orthorhombic CrB | optB88-vdW | net magnetic moment μ: 0.00 Bohr magnetons per atom
NaVSi2O6 pyroxene | B3LYP (remark: in its own antiferromagnetic order) | net magnetic moment μ: 0.00 Bohr magnetons per atom
Nd3Ni13B2 (P6/mmm) | vdW-DF-cx (remark: 4f moments left out) | net magnetic moment μ: 0.06 Bohr magnetons per atom [expt.: Nd3Ni13B2 (phase not stated): saturation moment per atom 0.381 μB (4.2 K, at 9 T)]
tongbaite (Cr3C2) | optB86b-vdW | net magnetic moment μ: 0.00 Bohr magnetons per atom
full-Heusler Cu2MnIn | HSEsol | net magnetic moment μ: 1.10 Bohr magnetons per atom [expt.: saturation moment per atom 0.988 μB (L2_1)]
C14 HfMn2 (P63/mmc) | LAK (remark: in its own antiferromagnetic order) | net magnetic moment μ: 0.00 Bohr magnetons per atom
VCl3 (No. 148) | r²SCAN+D3 (remark: in its own antiferromagnetic order) | net magnetic moment μ: 0.00 Bohr magnetons per atom
CrF3 (No. 167) | vdW-DF-cx | net magnetic moment μ: 0.75 Bohr magnetons per atom
monoclinic CuO (C2/c) | r²SCAN+D3 (remark: in its own antiferromagnetic order) | net magnetic moment μ: 0.00 Bohr magnetons per atom
perovskite RbMnF3 (No. 221) | HSEsol (remark: in its own antiferromagnetic order) | net magnetic moment μ: 0.00 Bohr magnetons per atom
kieserite-type FeSO4·H2O | r²SCANh (remark: in its own antiferromagnetic order) | net magnetic moment μ: 0.00 Bohr magnetons per atom
MnAl2O4 spinel (No. 227) | r²SCAN+U (remark: in its own antiferromagnetic order) | net magnetic moment μ: 0.00 Bohr magnetons per atom
potassium blue bronze (K3Mo10O30) | AM05 | net magnetic moment μ: 0.00 Bohr magnetons per atom
wüstite (FeO) | PBE+D3 (remark: in its own antiferromagnetic order) | net magnetic moment μ: 0.00 Bohr magnetons per atom
Pd2TiIn (Fm-3m) | HSEsol | net magnetic moment μ: 0.17 Bohr magnetons per atom
C14 TiCr2 (P63/mmc) | revPBE+D3 | net magnetic moment μ: 0.00 Bohr magnetons per atom